[HISS] Pb₃Mg₂S₃Se₂ in #166: average volume per atom = 24 Å^3/atom
[GAM] CuC₄N₃ in #46: mean high-frequency relative permittivity = 3.640, n∞ (orientational average) = 1.908